Computed values

C1 Mn3 Sn1 (Pm-3m), j: 0.3, double counting: fixed, bands: r2scan, kelvin: 600; r2SCAN+DMFT at 600 K with J = 0.3 eV and a fixed double counting, paramagnetic, with an assumed rate for phonons (remark: with mostly assumed scattering); paramagnetic ρ_DMFT(600 K) 141 uOhm cm
Co9 Hf2 Th1 (R-3m), u: 10.0, j: 1.2, double counting: fixed, bands: r2scan, kelvin: 600; r2SCAN+DMFT at 600 K with U = 10 eV, J = 1.2 eV and a fixed double counting, paramagnetic, with an assumed rate for phonons; paramagnetic ρ_DMFT(600 K) 91 uOhm cm
Fe8Ir (I4/mmm); r2SCAN+DMFT at 600 K with a fixed double counting, paramagnetic, with an assumed rate for phonons; paramagnetic ρ_DMFT(600 K) 68 uOhm cm; Seebeck coefficient S of the paramagnetic phase at T = 600 K from DMFT 0.0 μV K⁻¹
Cr2 Cs1 Se4 (P2/m), u: 7.5, double counting: fixed, bands: r2scan, kelvin: 600; r2SCAN+DMFT at 600 K with U = 7.5 eV and a fixed double counting, paramagnetic, with an assumed rate for phonons; paramagnetic ρ_DMFT(600 K) 320 uOhm cm
Fe1 Ge1 Mn4 (Cmmm); r2SCAN+DMFT at 600 K with a fixed double counting, paramagnetic, with an assumed rate for phonons; paramagnetic ρ_DMFT(600 K) 152 uOhm cm; Seebeck coefficient S of the paramagnetic phase at T = 600 K from DMFT -8 μV K⁻¹
Fe1 Mn2 Sn3 (Cmmm); r2SCAN+DMFT at 600 K with a fixed double counting, paramagnetic, with an assumed rate for phonons; paramagnetic ρ_DMFT(600 K) 225 uOhm cm; Seebeck coefficient S of the paramagnetic phase at T = 600 K from DMFT -11 μV K⁻¹
Mn3FeSi4 (R3), double counting: fixed, bands: r2scan, kelvin: 600; r2SCAN+DMFT at 600 K with a fixed double counting, paramagnetic, with an assumed rate for phonons; paramagnetic ρ_DMFT(600 K) 186 uOhm cm
As1 Mn2 (P4/nmm), j: 0.6, double counting: fixed, bands: r2scan, kelvin: 600; r2SCAN+DMFT at 600 K with J = 0.6 eV and a fixed double counting, paramagnetic, with an assumed rate for phonons; paramagnetic ρ_DMFT(600 K) 219 uOhm cm; Seebeck coefficient S of the paramagnetic phase at T = 600 K from DMFT -4 μV K⁻¹
B3 Fe5 (I4/mcm), u: 7.4, double counting: fixed, bands: r2scan, kelvin: 600; r2SCAN+DMFT at 600 K with U = 7.4 eV and a fixed double counting, paramagnetic, with an assumed rate for phonons; paramagnetic ρ_DMFT(600 K) 86 uOhm cm
Ga5 Mn1 V1 (Cmmm), j: 1.0, double counting: fixed, bands: r2scan, kelvin: 600; r2SCAN+DMFT at 600 K with J = 1 eV and a fixed double counting, paramagnetic, with an assumed rate for phonons; paramagnetic ρ_DMFT(600 K) 178 uOhm cm; Seebeck coefficient S of the paramagnetic phase at T = 600 K from DMFT 7 μV K⁻¹
B2 MnZn, double counting: following, bands: r2scan, kelvin: 600; r2SCAN+DMFT at 600 K, paramagnetic, with an assumed rate for phonons; paramagnetic ρ_DMFT(600 K) 236 uOhm cm; Seebeck coefficient S of the paramagnetic phase at T = 600 K from DMFT 9 μV K⁻¹
Mn6 Sc1 Si6 (P6/mmm), j: 1.0, double counting: fixed, bands: r2scan, kelvin: 600; r2SCAN+DMFT at 600 K with J = 1 eV and a fixed double counting, paramagnetic, with an assumed rate for phonons; paramagnetic ρ_DMFT(600 K) 152 uOhm cm; Seebeck coefficient S of the paramagnetic phase at T = 600 K from DMFT -3 μV K⁻¹